First-principles data

Task: estimate the r²SCAN result for HfZrGe₂O₈ (space group #8) (remark: doubtful: it includes the strain energy of another functional's geometry).
Answer: energy of mixing from ZrGeO4 and HfGeO4 in the C2/m structure 0.134 meV/atom